DFT results

Compound & Space group & Method & Volume [Å3/atom] \\
\hline
B2 Fe1 Gd2 Rh5 & P4/mbm & PBE+U & 15 \\